First-principles data

Crystal & Space group & System & Theory & Result \\
\hline
NbWCr2 & Fm-3m & - & PBEsol+DMFT & largest lasting moment of a d shell in the paramagnet 0.164 μB; largest instantaneous moment of a d shell 1.882 μB; mass enhancement of the quasiparticles 1.188 \\
Fe3PbGe2 & P-6m2 & on the lattice of Fe3Sn2Pb & PBEsol+DMFT & largest lasting moment of a d shell in the paramagnet 2.015 μB; largest instantaneous moment of a d shell 2.459 μB \\